Calculations on Li2TaNbO6 (space group R3) (at 2.5 GPa) with DFT (PBE) yield a m_h* (harmonic average over directions) of 1.782 m_0.

With DFT (PBEsol), we obtain for Si2COS (space group Cc) (-0.8% uniaxial strain along [010]) a distance from oxygen to the furthest atom in its first coordination sphere of 1.663 angstrom and a strain averaged over the two transverse directions of 0.085 %.

With DFT (r2SCAN), we obtain for Ru8CuAl7 (space group I4/mmm) a cell parameter a of 8.425 angstrom, a unit cell dimension c of 5.946 angstrom, a ρ_calc of 8.348 g/cm³, a nearest-neighbor distance averaged over all atoms of 2.567 angstrom, a smallest first-neighbour distance of aluminum of 2.577 angstrom and a distance from aluminum to the furthest atom in its first coordination sphere of 2.597 angstrom.

Calculations on YLuGa2O6 (space group I-42m) with MACE-MPA-0+D3(BJ) (machine-learned potential) yield a frequency of the lowest Γ-point optical mode (negative values denote imaginary frequencies) of -228.8 cm^-1.